Compound & Space group & Functional & Result \\
\hline
FeVO3 & P-1 & r2SCAN+U & density 4.64 g/cm³; energy above competing phases 37 meV/atom \\
SbTe5 & P2/m & optB86b-vdW & density 6.60 g/cm³; energy above competing phases 42 meV/atom; states at Fermi level 0.50 per eV per atom \\
ScGeBO5 & C2/c, No. 15 & r²SCAN & density 4.75 g/cm³; energy above competing phases 61 meV/atom; cohesive energy 6.20 eV/atom \\
BaV8O20 & P2, No. 3 & r2SCAN+U & density 3.16 g/cm³; energy above competing phases 38 meV/atom \\
BiRuO4 & Fdd2, No. 43 & r²SCAN & density 8.10 g/cm³; energy above competing phases 119 meV/atom; cohesive energy 4.40 eV/atom; states at Fermi level 0.15 per eV per atom \\
Bi2Ge2Se5 & P-3m1, No. 164 & r2SCAN+D4 & density 6.61 g/cm³; states at Fermi level 0.114 per eV per atom \\
BaAlSn3 & P-3 & r²SCAN & density 5.25 g/cm³; energy above competing phases 86 meV/atom; cohesive energy 3.41 eV/atom; states at Fermi level 0.18 per eV per atom \\
Al3O4 & P-3, No. 147 & r²SCAN & density 3.84 g/cm³; energy above competing phases 89 meV/atom; cohesive energy 6.22 eV/atom; states at Fermi level 0.04 per eV per atom \\